NaTlCl3 (Fm-3m) was studied in rSCAN, where its computed band gap equals 1.09 eV.
Within PBEsol, Li2VBiO6 (R3) is found to have a formation energy of -1.80 eV per atom.